{"compound": "VMg2O3", "space_group": "P-3m1, No. 164", "method": "HSE06 hybrid DFT", "phonon mean free path at 50% cumulative lattice thermal conductivity at 300 K (BTE, HSE06) [nm]": 25.8, "4ph share of the total scattering rate of heat-carrying phonons at 300 K (HSE06 phonon BTE) [%]": 7.1, "increase in lattice thermal conductivity on isotopic purification at 300 K (HSE06) [%]": 6.82}
{"compound": "Mg2BaSi2O7", "space_group": "C2/c, No. 15", "method": "HSE06 hybrid DFT", "phonon mean free path at 50% cumulative lattice thermal conductivity at 300 K (BTE, HSE06) [nm]": 6.3, "4ph share of the total scattering rate of heat-carrying phonons at 300 K (HSE06 phonon BTE) [%]": 20.2}
{"compound": "SnIn5Sb3Te", "space_group": "P1, No. 1", "method": "HSE06 hybrid DFT", "phonon mean free path at 50% cumulative lattice thermal conductivity at 300 K (BTE, HSE06) [nm]": 152.0, "4ph share of the total scattering rate of heat-carrying phonons at 300 K (HSE06 phonon BTE) [%]": 14.9}
{"compound": "Fe2Ba3Ge4O14", "space_group": "C2, No. 5", "method": "HSE06 hybrid DFT", "phonon mean free path at 50% cumulative lattice thermal conductivity at 300 K (BTE, HSE06) [nm]": 22.5, "4ph share of the total scattering rate of heat-carrying phonons at 300 K (HSE06 phonon BTE) [%]": 8.5}